Simulation summary

cubic PbMnF<sub>6</sub> (space group Fm-3m, #225)
functional: HSE06
calculated minimum direct band gap: 3.88 eV
calculated band gap in the presence of spin-orbit coupling: 3.75 eV

triclinic CuSO<sub>4</sub> (space group P-1, #2)
functional: HSE06
calculated minimum direct band gap: 3.88 eV